First-principles data

[r2SCAN+rVV10//rev-vdW-DF2] *Rh(CH2CHCH2)(CO)2 + *O → *Rh(CO)2 + *CH2CH(CH2)O on Rh(100) (remark: the same calculation in rev-vdW-DF2 missed its lab check; the saddle is only one stage's, and another may be higher; a much lower path may exist; DFT didn't follow the whole path): activation barrier from the separately adsorbed reactants = 1.46 eV
[optB88-vdW//rev-vdW-DF2] reaction H2* + Cl* → HCl* + H* on Ir(111) precovered with 7.8 Cl per nm², 1.03 nm² cell (remark: the same calculation in rev-vdW-DF2 missed its lab check on clean surfaces' barriers; the layer rearranges into a higher form than its reference, and a lower one may exist; the search may have missed a lower arrangement of the layer): activation barrier from the separately adsorbed reactants = 0.42 eV, reverse activation barrier from the separately adsorbed products = 0.56 eV
[optB88-vdW//rev-vdW-DF2] reaction Ru(Me-amd)* + H* → Ru* + HMe-amd* on Al/Ru-terminated RuAl(110), HMe-amd: N,N'-dimethylacetamidine, Me-amd: N,N'-dimethylacetamidinate (remark: the same calculation in rev-vdW-DF2 missed its lab check; the saddle is only one stage's, and another may be higher; DFT didn't follow the whole path): activation barrier from the separately adsorbed reactants = 1.89 eV
[r2SCAN+rVV10//rev-vdW-DF2] surface reaction H2* + Cl* → HCl* + H* on the Hf/N-terminated HfN(100) surface (remark: the same calculation in rev-vdW-DF2 missed its lab check; freeing the products takes more than this barrier; the path's real top is probably higher; probably too high; only an estimate, as no saddle converged; a reactant or product has no intact minimum): activation barrier from the separately adsorbed reactants = 1.98 eV